Simulation summary

Task: estimate the DFT (r2SCAN) result for Y4RhPd3 in Pmm2, #25.
Answer: width of the hyperbolic frequency range 0.00 eV and mean ε2 over 800–2500 nm (interband only, no Drude term) 23

Task: estimate the DFT (r2SCAN) result for RbC4N5 in P21/c, #14.
Answer: splitting of the top two valence bands 0.00 eV